Calculated properties

We ran RPBE on the (102) surface of CaFePH (space group P4/nmm) (remark: on (102), next to Ca, Fe and P) and found that its barrier to splitting gaseous N2 in RPBE is 2.14 eV, its barrier to splitting adsorbed N2 in RPBE is 2.52 eV, its transition-state energy for splitting N2 in RPBE is 2.14 eV and its energy of N2's fragments side by side in RPBE is 1.28 eV.